Simulation summary

Q: What does GGA-PBEsol give for Au3Cu (Pm-3m)?
A: The average electron speed at the Fermi level is 8.936 10⁵ m/s, the free-carrier plasma energy averaged over all directions is 6.895 eV and the orientationally averaged ρλ figure of merit is 11.04 10⁻¹⁶ Ω m².